DFT results

Q: What does PBEsol + Landauer transport give for the F impurity in a Σ3 [11̄0](112) symmetric tilt boundary of FCC Ir (sitting substitutionally on Ir positions, solute excess counted as 2.76 solute atoms per nm²) (remark: the same calculation in r2SCAN missed its lab check on pure metals' clean boundaries; may not be converged)?
A: The excess specific resistance relative to the clean boundary is 0.133 fΩ m², the AR is 0.695 fΩ m², the average probability of electron reflection is 58.3 % and the area-normalized Landauer conductance is 0.8386 ×10¹⁵ S/m².

Q: What does PBEsol + Landauer transport give for B solute at the Σ17(410)[001] STGB in fcc Cu (interstitial solute, N/A = 3.79 nm⁻²) (remark: the same calculation in r2SCAN missed its lab check on pure metals' clean boundaries; may not be converged)?
A: The excess specific resistance relative to the clean boundary is 0.175 fΩ m², the AR is 0.303 fΩ m², the average probability of electron reflection is 25.7 % and the area-normalized Landauer conductance is 0.8464 ×10¹⁵ S/m².